crystal, space group, case, method, remark, result
dangling-bond center P2O≡In• near the interface between Al2O3 and an In-terminated InP(001) substrate, -, "0.4 Å into the InP from interface 2, the lower cation-terminated (001) face of InP against Al2O3, total charge 0, reaction: In-H → bare In + H in a nearby bond", r²SCAN, one path at one site in one model; the bonds that change differ from those named; the products have a lower arrangement; only H's modes are counted; not checked against measurements, "zero-point energy correction to the forward activation energy, with hydrogen -0.047 eV; ZPE correction to the forward barrier (D) -0.033 eV; zero-point shift of the backward barrier, protium -0.094 eV; zero-point vibrational energy correction to the reverse activation barrier, deuterium isotope -0.067 eV; ZPE correction to the reaction energy (H) 0.048 eV; reaction-energy shift from zero-point motion for ²H 0.034 eV"
cyclo[CH2CH2CH2CH2CH2CH2CHCH] adsorbate on PtSi(011) with Si termination (axes b < a < c), -, -, optB88-vdW//rev-vdW-DF2, the same calculation in rev-vdW-DF2 missed its lab check, "surface binding energy of the adsorbate, E_b (negative if bound) -1.91 eV; ΔE_form (ref. CH4(g) and H2(g)) 4.92 eV"
gas-phase dissociation Ta(NtBu)(OH)3 → Ta(NtBu)(OH)2 + OH, -, -, ωB97M-V//ωB97X-D3(BJ), not checked against measurements, bond dissociation energy (BDE) at 0 K 5.41 eV
isolated HfO2(101) slab of 6 cation layers cleaved from the bulk polar orthorhombic Pmn21 phase, -, "indexed on a 3.4 × 5.1 × 3.8 Å cell, with 1 × (OH⁻ added on the positive face and H⁺ added on the negative face) per 26 Å² cell, faces named by its polarization as cut", r2SCAN+rVV10, not checked against measurements, E(parent bulk) − E(monoclinic P21/c bulk) 109.9 meV per cation
H-covered GaN(0001)-2×2 with N adatoms, -, "neutral B atom on Ga's site, 1.05 nm² cell", HSE06-D3(BJ)//r2SCAN+rVV10, r2SCAN+rVV10 missed its lab check; includes a rearrangement of the surface; the dopant has lost some of that site's bonds, segregation energy from the fifth atomic layer to the top atomic layer (a site that bears an adatom) (negative if favourable) 0.02 eV
Cl-covered Si(110), -, "neutral Ga atom on Si's site, 1.25 nm² cell", r2SCAN+rVV10, this method missed its lab check; includes the strain of a crowded layer, "segregation energy from the 6th layer to the outermost layer, negative when segregation is favoured 0.10 eV; E_seg(6→2), negative = favourable 0.02 eV; energy change on moving the atom from the sixth layer to the third layer -0.04 eV; segregation energy from the sixth to the fourth atomic layer, negative if favourable -0.05 eV; segregation energy from the sixth atomic layer to the top atomic layer, with that site's Cl gone to the gas as ½ Cl2 (negative if favourable) 1.12 eV"
amorphous In-Ga-Zn oxide (In:Ga:Zn = 3:1:2), -, "O atom (bonded to 1 In, 1 Ga and 2 Zn at 1.87 to 2.17 Å), defect-free, quenched sample 1", r²SCAN, such values missed their lab check; a learned potential made the glass, oxygen-17 quadrupolar coupling C_Q -3.09 MHz; η_Q 0.45
clean W(110) surface, -, "surface W atom (bonded to H and 10 W, and to S of the adsorbate; 0.1 Å above the adsorbate-free surface's top heavy atom) beside reacted PhSH (split into C6H5S (on W) and H (on W)), coverage 0.88 per nm²", r2SCAN+rVV10, other products may be lower, tungsten–hydrogen bond length 2.01 angstrom; minimum bond distance r_min(W–W) 2.72 angstrom; length of the longest tungsten–tungsten bond 3.19 angstrom; r(W_surf–S_ads) 2.52 angstrom
gaseous germanium tetrabromide (GeBr4), -, "Ge atom (bonded to 4 Br), isolated molecule", r2SCAN ΔSCF on r2SCAN+rVV10 geometries, a 3p hole stands in for the 3d one, "Ge 3d5/2 ionization potential (IP, relative to vacuum, aligned to one experimental line) 38.84 eV; ΔE_B(Ge 3d5/2) relative to Ge bound to 4 H in GeH4(g) 1.99 eV; initial-state term of ΔE_B(Ge 3d5/2) relative to Ge attached to 4 H in GeH4 gas 3.01 eV; final-state relaxation contribution to the Ge 3d5/2 chemical shift from germanium bonded to 4 hydrogen atoms in the free GeH4 molecule -1.02 eV"
"layered hexagonal phase of GaN with a scandium cation fraction of 20.8%, constrained to stay flat", -, "stress-free, one quasi-random Ga38Sc10N48 cell", r²SCAN, -, unit-cell parameter a 3.399 angstrom; cell parameter c 4.614 angstrom
purple plague, Fm-3m, "one N atom captured by the Al monovacancy, N next to 4 Al, one Au atom moved from its own site to a site of Al", r²SCAN, not checked against measurements, "E_b of interstitial N to the vacancy (no ZPE, E_b > 0 for attraction) 1.33 eV; interstitial N–vacancy binding energy including zero-point energy (positive = attractive) 1.32 eV"
"a 2-atom Ir cluster on bare Si0.5Ge0.5(100), with buckled dimers (p(2×2))", -, "lowest form found, including any reaction with the surface", rev-vdW-DF2, "the same calculation in r2SCAN+rVV10 missed its lab check; an atom lies within the surface; may include a change of the surface itself; it reacts with the surface, and a lower structure may well be missing", island binding energy per atom with respect to well-separated adatoms (> 0 if bound) 0.59 eV
an isolated pair of neutral Cd and Ir atoms, -, "lowest electronic state found, spin-unrestricted", scalar-relativistic r2SCAN, -, net number of unpaired electrons at 2 Å 1; net number of unpaired electrons at 2.2 Å 3; net number of unpaired electrons at 2.4 Å 3
reactant complex of the gas-phase reaction Al(CH3CH(CH3)O)(CH3)2 + Si(OH)(CH3)(OSiH3)2 → Al(OSi(CH3)(OSiH3)2)(CH3CH(CH3)O)(CH3) + CH4, -, singlet; second reactant: a molecular model of a silanol beside a methyl; surface modeled: a low-k organosilicate, PBE0-D3(BJ)//ωB97X-D3(BJ), not checked against measurements, relative enthalpy ΔH at 298 K (isolated reactants taken as zero) -93.2 kJ/mol
an isolated pair of neutral Tc and Ba atoms, -, lowest electronic state found, scalar-relativistic r2SCAN, -, energy difference ΔE between the second-lowest and lowest electronic configurations found at a separation of 0.4 Å 0.99 eV; energy difference ΔE between the second-lowest and lowest electronic configurations found at a separation of 0.7 Å 0.19 eV; energy difference ΔE between the second-lowest and lowest electronic configurations found at a separation of 0.8 Å 0.13 eV; energy difference ΔE between the second-lowest and lowest electronic configurations found at a separation of 1.2 Å 0.89 eV; energy difference ΔE between the second-lowest and lowest electronic configurations found at a separation of 1.3 Å 0.30 eV; energy difference ΔE between the second-lowest and lowest electronic configurations found at a separation of 1.4 Å 0.37 eV
Pca2_1 ZrO2 (100) slab in vacuum (6 cation layers), -, "polar axis c, with 3 H2O taken up on each face per 26 Å² cell", one-shot HSE06 on r2SCAN+rVV10 orbitals and geometries, not checked against measurements; some molecules are loosely bound and turn easily; sensitive to the arrangement of H, "ΔIP vs. bare film (bulk VBM reference, mean of both surfaces) -1.24 eV"
an isolated pair of neutral Ga and Ir atoms, -, "lowest electronic state found, head-on collision, by centre-of-mass energy", scalar-relativistic Hartree-Fock, not checked against measurements, internuclear separation at closest approach for E = 300 eV 0.893 angstrom; internuclear separation at closest approach for E = 1000 eV 0.665 angstrom; internuclear separation at closest approach for E = 3000 eV 0.4921 angstrom
amorphous Ga-Zn oxide (Ga:Zn = 2:1), -, "O atom (bonded to 3 Ga; 2.68 Å from the defect) at an O vacancy holding one H (charge +1; as H on metal; the missing O was bonded to 3 Ga; nearest metals Ga at 1.8 Å, Ga at 2.0 Å, Ga at 2.3 Å, Zn at 3.2 Å and Ga at 3.3 Å)", HSE06 on r2SCAN geometries, such values missed their lab check; a learned potential made the glass, oxygen-17 quadrupolar coupling C_Q 6.13 MHz
"bixbyite-phase In2O3(111) after hydroxylation, with 3.4 OH/nm² in bridging positions", -, "C atom (in C3H9Si; bonded to 3 H and Si; one of 3 alike) of the adsorbed product of the step O-H* + SiMe3(NMe2) → O-SiMe3* + HNMe2, coverage 0.56 per nm²", r2SCAN+rVV10, the product may have lower forms, minimum bond distance r_min(C–H) 1.09 angstrom; longest C-H bond distance 1.10 angstrom; carbon–silicon bond length 1.88 angstrom; vertical distance above the highest heavy atom of the adsorbate-free surface 1.4 angstrom
"Ge(100)-(2×1), with one Cl on each dimer atom", -, "etch step (*Ge)2(*GeCl)GeCl → the surface without it + GeCl2(g) (GeCl2 leaving, with its neighbour's Cl), 1.28 nm² cell", r2SCAN+rVV10, the saddle covers only part of the step, ZPE correction to E_a -0.06 eV
disilicon dinitride oxide, Cmc2_1, "Zn_Si, charge 0, spin 1, about C1 symmetry, nucleus: N with 2 Si at 1.73 to 1.74 Å and 1 Zn at 1.99 Å, with the most spin, mean of 2 alike", HSE06, -, principal component of A(¹⁴N) with the smallest absolute value -4.96 MHz; ¹⁴N HFC principal value A_ii (second largest in magnitude) -5.78 MHz; principal ¹⁴N hyperfine coupling constant of largest magnitude 50.2 MHz; core spin-polarisation contribution to the ¹⁴N Fermi contact term -18.5 MHz
SbH(NCO) + H⁺ + 2e⁻ channel in the electron ionization of gas-phase SbH2(NCO), -, -, r2SCAN-D4//ωB97X-D3(BJ), not checked against measurements, 0 K thermochemical limit for the reaction 16.22 eV
La2B3Cl, P-6m2, r2SCAN structure, PBEsol, -, ballistic conductance per unit area across the (0001) plane 0.204 ×10¹⁵ S/m²; ballistic conductance per unit area across the (10-10) plane 0.167 ×10¹⁵ S/m²; ballistic conductance per unit area across the (11-20) plane 0.167 ×10¹⁵ S/m²; ballistic conductance per unit area across the (10-11) plane 0.193 ×10¹⁵ S/m²
Al3Sc, Pm-3m, Re on Al's site, r²SCAN, -, defect relaxation volume (216-site supercell) -1.4 Å³; shortest defect–Al distance 2.77 angstrom; Bader charge on the Re point-defect atom -3.36 e